PBEsol predicts that potassium aluminum molybdate [P-3m1, no. 164] (at 3 gigapascals) has a static dielectric constant of 7.